Calculated properties

BaRe2O8·H2O in P-1
functional: r2SCANh
εs: 6

Li2Ta4O11 in R-3c
functional: hybrid DFT (HSE06)
εs: 48

rutile-type ZrO2 in P42/mnm
functional: hybrid DFT (HSE06)
εs: 32
observed: ZrO2 (phase not stated): static permittivity = 25

GeS2 in I-42d
functional: DFT (r2SCAN)
εs: 8

LaGeS3 in P21/c
functional: r2SCANh
εs: 15

Sr2AlNbO6 in Fm-3m
functional: r2SCANh
εs: 25
observed: static permittivity = 25 (ceramic, microwave frequency)

K2Al2Sb2O7 in P-3m1
functional: r2SCAN0
εs: 7

Ca2Ni3O8 in C2/m
functional: DFT (r2SCAN)
εs: 12

orthorhombic Tb2TiO5
functional: r2SCANh
εs: 14

BeGeAs2 in I-42d
functional: HSEsol
εs: 12

Bi2Te2O5(TeO3)2 in P21/c
functional: r2SCANh
εs: 26

MgBe2Te3 in Cc
functional: r2SCANh
εs: 8

rutile SnO2 in P42/mnm
functional: r2SCANh
εs: 11
observed: static permittivity = 9 (ceramic)

NaErTi2O6 in Pmn21
functional: r2SCANh
εs: 80

Na2CoGeO4 in Pc
functional: r2SCAN+U, with HSE06's ε∞
εs: 6

InI2 in Pnna
functional: r2SCANh
εs: 16